Calculated properties

According to MACE-MPA-0 (machine-learned potential), AgCuAl2O4 (P-6m2, hexagonal) (-3.6% equibiaxial strain in (0001)) has a ΔE vs. the undeformed cell of 34.50 meV per atom and an average in-plane stress (σxx + σyy)/2 (tensile > 0) of -15.30 GPa.
According to r2SCAN, ordered MgSnSe1.5Te0.5 (Cm, monoclinic) ((100) biaxial strain, ε∥ = -3%, ε⊥ = 0) has a ΔE vs. the undeformed cell of 14.82 meV per atom and an average in-plane stress (σxx + σyy)/2 (tensile > 0) of -3.267 GPa.
At the SevenNet-0 (machine-learned potential) level, ZrGeO4 (Cmmm, orthorhombic) (-0.8% equibiaxial strain in (010)) shows a ΔE vs. the undeformed cell of 2.587 meV per atom and an average in-plane stress (σxx + σyy)/2 (tensile > 0) of -4.580 GPa.
At the r2SCAN level, KRbMg3GeP4 (P2, monoclinic) (under uniaxial strain of +2.4% in the [001] direction) shows a ΔE vs. the undeformed cell of 1.179 meV per atom and a uniaxial stress σ (positive in tension) of 0.597 GPa.
According to r2SCAN, CsAuSe3 (C2/c) (+2.4% shear strain between [001] and [010]) has a ΔE vs. the undeformed cell of 0.223 meV per atom and a shear component of the stress tensor of 0.090 GPa.
According to r2SCAN, SC16 GaAs (+2.25% equibiaxial strain in (111)) has a ΔE vs. the undeformed cell of 9.594 meV per atom and an average in-plane stress (σxx + σyy)/2 (tensile > 0) of 3.142 GPa.
At the SevenNet-0+D3(BJ) (machine-learned potential) level, ordered In0.5Ga0.5S0.75Se0.25 (Cm, monoclinic) ((100) biaxial strain, ε∥ = +3%, ε⊥ = 0) shows a ΔE vs. the undeformed cell of 13.90 meV per atom and an average in-plane stress (σxx + σyy)/2 (tensile > 0) of 2.789 GPa.
At the SevenNet-l3i5 (machine-learned potential) level, BaCuAlSi2 (I-4m2) (+0.8% uniaxial strain along [001]) shows a ΔE vs. the undeformed cell of 0.237 meV per atom and a uniaxial stress σ (positive in tension) of 0.468 GPa.
According to PBEsol, WN2 (P-6m2, hexagonal) (-2.4% equibiaxial strain in (10-10)) has a ΔE vs. the undeformed cell of 31.85 meV per atom and an average in-plane stress (σxx + σyy)/2 (tensile > 0) of -23.28 GPa.
At the CHGNet 0.3.0 (machine-learned potential) level, LaCuSnS3 (P21/m) (-2% biaxial strain in the (001) plane) shows a ΔE vs. the undeformed cell of 2.449 meV per atom and an average in-plane stress (σxx + σyy)/2 (tensile > 0) of -0.803 GPa.
According to PET-OMat-S (machine-learned potential), BaCa2Br6 (P-31m) (+1.2% uniaxial strain along [0001]) has a ΔE vs. the undeformed cell of 0.202 meV per atom and a uniaxial stress σ (positive in tension) of 0.143 GPa.
According to SCAN+rVV10, ordered Al1.5Ga0.5CO (Fmm2, orthorhombic) (under uniaxial strain of -0.8% in the [010] direction) has a ΔE vs. the undeformed cell of 0.510 meV per atom and a uniaxial stress σ (positive in tension) of -1.888 GPa.
According to PBEsol, CaSnTe2 (P4/mmm, tetragonal) (-4.5% equibiaxial strain in (001)) has a ΔE vs. the undeformed cell of 57.67 meV per atom and an average in-plane stress (σxx + σyy)/2 (tensile > 0) of -7.327 GPa.
According to r2SCAN+D3(BJ), ordered Hf0.5Zr0.5S2 (C2/m, monoclinic) (under uniaxial strain of -4.5% in the [010] direction) has a ΔE vs. the undeformed cell of 22.38 meV per atom and a uniaxial stress σ (positive in tension) of -7.076 GPa.
According to LDA, wurtzite CdSe (P63mc) (+1.5% uniaxial strain along [11-20], other dimensions held) has a ΔE vs. the undeformed cell of 1.486 meV per atom and a uniaxial stress σ (positive in tension) of 1.143 GPa.
According to PET-MAD-S 1.6 (machine-learned potential), tetragonal SrMoO4 (+1.5% equibiaxial strain in (001)) has a ΔE vs. the undeformed cell of 2.687 meV per atom and an average in-plane stress (σxx + σyy)/2 (tensile > 0) of 1.952 GPa.
At the r2SCAN level, LaLu3N2Se2F2 (Cm, monoclinic) (+1% equibiaxial strain in (010)) shows a ΔE vs. the undeformed cell of 1.594 meV per atom and an average in-plane stress (σxx + σyy)/2 (tensile > 0) of 1.322 GPa.
At the MACE-MPA-0 (machine-learned potential) level, A15 Nb3Sn (under uniaxial strain of -2% in the [111] direction) shows a ΔE vs. the undeformed cell of 3.989 meV per atom and a uniaxial stress σ (positive in tension) of -3.314 GPa.
At the vdW-DF-cx level, CaPdF6 (Fm-3m, cubic) (+1% equibiaxial strain in (111)) shows a ΔE vs. the undeformed cell of 0.408 meV per atom and an average in-plane stress (σxx + σyy)/2 (tensile > 0) of 0.312 GPa.
At the SCAN+rVV10 level, Tl2H2I3Br (Fmm2, orthorhombic) (-0.5% equibiaxial strain in (001)) shows a ΔE vs. the undeformed cell of 0.230 meV per atom and an average in-plane stress (σxx + σyy)/2 (tensile > 0) of -0.178 GPa.
At the r2SCAN level, Pt2P3N (P21) (-1.5% uniaxial strain along [010]) shows a ΔE vs. the undeformed cell of 3.637 meV per atom and a uniaxial stress σ (positive in tension) of -5.609 GPa.
At the HSE06 level, VRhZn (P4/nmm, tetragonal) (-3% equibiaxial strain in (001)) shows a ΔE vs. the undeformed cell of 25.10 meV per atom and an average in-plane stress (σxx + σyy)/2 (tensile > 0) of -10.03 GPa.
At the r2SCAN level, ordered Hg0.5Zn0.5Se0.75Te0.25 (Cm, monoclinic) (+1.2% equibiaxial strain in (001)) shows a ΔE vs. the undeformed cell of 1.678 meV per atom and an average in-plane stress (σxx + σyy)/2 (tensile > 0) of 0.814 GPa.
According to PET-OMAD-S (machine-learned potential), Ni3In2Se2 shandite (-2.25% equibiaxial strain in (11-20)) has a ΔE vs. the undeformed cell of 7.535 meV per atom and an average in-plane stress (σxx + σyy)/2 (tensile > 0) of -3.355 GPa.
According to r2SCAN+rVV10, Sn2PtSe6 (P-31m, trigonal) (+1.5% equibiaxial strain in (0001)) has a ΔE vs. the undeformed cell of 4.777 meV per atom and an average in-plane stress (σxx + σyy)/2 (tensile > 0) of 1.998 GPa.
At the CHGNet 0.3.0 (machine-learned potential) level, ordered ZnSe0.5Te0.5 (P-4m2, tetragonal) (under uniaxial strain of +0.5% in the [001] direction) shows a ΔE vs. the undeformed cell of 0.077 meV per atom and a uniaxial stress σ (positive in tension) of 0.168 GPa.
At the N12 level, SrCa5O6 (C2/m) (-0.5% biaxial strain in the (001) plane) shows a ΔE vs. the undeformed cell of 0.691 meV per atom and an average in-plane stress (σxx + σyy)/2 (tensile > 0) of -1.208 GPa.
At the PBEsol level, CdCN2 (R-3m, rhombohedral) (+3% equibiaxial strain in (11-20)) shows a ΔE vs. the undeformed cell of 13.29 meV per atom and an average in-plane stress (σxx + σyy)/2 (tensile > 0) of 5.454 GPa.
According to rev-vdW-DF2, Cs2NaIrCl6 (Fm-3m, cubic) (+1.6% [110] uniaxial strain, lateral dimensions fixed) has a ΔE vs. the undeformed cell of -2.456 meV per atom and a uniaxial stress σ (positive in tension) of 0.643 GPa.
According to Stillinger-Weber (force field), ordered Cd0.4Zn0.6S0.4Te0.6 (R3m, rhombohedral) ((0001) biaxial strain, ε∥ = +2.4%, ε⊥ = 0) has a ΔE vs. the undeformed cell of 13.06 meV per atom and an average in-plane stress (σxx + σyy)/2 (tensile > 0) of 3.037 GPa.
At the PBEsol level, AgZn2GaSe4 (I-42m, tetragonal) (under uniaxial strain of +2.4% in the [110] direction) shows a ΔE vs. the undeformed cell of 2.727 meV per atom and a uniaxial stress σ (positive in tension) of 1.560 GPa.
At the PBEsol level, NaCuC2 (P4/mmm, tetragonal) (under uniaxial strain of -1% in the [100] direction) shows a ΔE vs. the undeformed cell of 0.198 meV per atom and a uniaxial stress σ (positive in tension) of -0.377 GPa.